{"compound": "La3Cu4P4O2", "space_group": "I4/mmm", "system": "r2SCAN structure", "method": "HSE06 + Boltzmann transport with a constant mean free path", "remark": "not checked against measurements", "transverse orbital magnetoresistance ratio averaged over three axes for field times mean free path of 100 T nm [%]": 1.1, "transverse orbital magnetoresistance ratio averaged over three axes for field times mean free path of 1000 T nm [%]": 49, "orbital magnetoresistance with field parallel to current (average of three axes, B times mean free path = 100 T nm) [%]": 0.41, "orbital magnetoresistance with field parallel to current (average of three axes, B times mean free path = 1000 T nm) [%]": 7.0}
{"compound": "V_O defect in the interface region of a-HfO₂ on a-In₃GaZn₂O₈", "system": "1.2 Å into the amorphous In3GaZn2O8 from interface 1, total charge 0, reaction: the O vacancy + H2 → 2 H on its cations", "method": "r2SCAN + harmonic transition-state theory", "remark": "one path at one site in one model; only H's modes are counted; no tunnelling; not checked against measurements", "forward-rate isotope ratio, H over D, at T = 125 °C": 2.1, "forward-rate isotope ratio, H over D, at T = 400 °C": 1.9, "reverse H/D kinetic isotope effect at 125 °C": 1.1, "reverse H/D kinetic isotope effect at 400 °C": 1.2}
{"compound": "bare Cu2O(111)", "system": "ordered monolayer of the carboxylic acid C7H5F9O2 (R-COOH → RCOO* + H*, R = 1H,1H,2H,2H-perfluorohexyl, H* on a surface anion), 3.23 molecules per nm², 1 per cell", "method": "optB88-vdW on rev-vdW-DF2 geometries", "remark": "this kind of calculation missed its lab check; such changes were mostly too negative; a non-stoichiometric surface may be more stable; protons moved, so the layer isn't quite the equation's product; includes a rearrangement of the surface", "change in work function after coating, taken as the vacuum-level step with band bending neglected [eV]": 0.25}
{"compound": "wurtzite GaN", "space_group": "P63mc", "system": "Ge on Ga's site next to interstitial H, net spin 1 μB at charge +1 and 0 μB at charge 0, in a metastable form at charge 0", "method": "HSE06", "remark": "one charge is never the lowest (negative U); the pair isn't bound at some charges; such values missed their lab check", "emission FWHM at 0 K for hole capture in charge state 0 [eV]": 0.45}
{"compound": "wurtzite AlN", "space_group": "P6₃mc, No. 186", "system": "C(N) defect, charge 0, spin 1/2, about Cs symmetry, nucleus: Al with 3 N at 1.89 Å and 1 C at 1.93 Å, 1.93 Å from the atom with the most spin", "method": "PBEsol on HSE06 geometries", "²⁷Al C_Q [MHz]": -5.18, "local spin population from Voronoi analysis [electrons]": 0.005}
{"compound": "beta-Ga₂O₃", "system": "v(O) defect, on O bonded to 3 Ga at 1.87 Å on average, magnetization 1 μB per cell at charge +1 and 0 μB per cell at charge 0, not the lowest-energy form at charge +1", "method": "DD-r2SCAN", "remark": "one charge is never the lowest (negative U); the host also self-traps holes; such barriers missed their lab check, and real ones can be far lower", "classical hole trapping barrier from configuration-coordinate potential energy curves, defect charge 0 before capture [eV]": 0.54, "Marcus activation energy for hole capture by the defect in charge state 0 [eV]": 0.33}
{"compound": "TiN", "space_group": "Fm3̄m, No. 225", "system": "triangular-microfaceted close-packed step (B step) between N-terminated (111) terraces, unreconstructed single-layer step, vicinal (553) surface, terrace width 11.2 Å, second most stable edge termination in PBEsol at mid-range chemical potentials, lowest-coordinated atom N (CN 2), 0.33 excess N atoms per period relative to bulk and terraces", "method": "RPBE on rescaled PBEsol geometries", "remark": "the same calculation in r2SCAN+rVV10 missed its lab check; a single point with large forces left, so relaxing it would change the energy; may include a rearrangement that the flat terrace's cell can't make; the unreconstructed terrace may be unstable against steps", "ledge energy per edge period with μ at the mean of its pure-element bounds [meV]": 1885, "step energy per unit length at chemical potentials midway between the pure-element limits [meV/Å]": 622.6, "formation energy per step period at the chemical potential of elemental titanium [meV]": 2396, "formation energy per step period at the chemical potential of elemental nitrogen [meV]": 1373}
{"compound": "CH₂ on clean NiAl(110)", "system": "adsorbed as the whole molecule, 1.08 per square nanometre", "method": "r2SCAN+rVV10", "remark": "this method missed its lab check", "adsorption energy (negative if bound) [eV]": -3.50}